compound  space group  theory  remark  percent change of axes for 1 percent of volume (a)  percent change of axes for 1 percent of volume (c)
AgAlGeSe4  I-4  r2SCAN+rVV10  -  0.40  0.20
CuFeF6  R-3  r2SCAN+U  -  0.52  -0.04
Cu2GaAlSe4  I-4, #82  r2SCAN  -  0.34  0.31
BaSn3  P6_3/mmc, #194  r2SCAN  In frozen waves, with the same functional and other k-points, the mode nearest to the one at 146 cm⁻¹ lies at 132, so that frequency is doubtful  0.38  0.23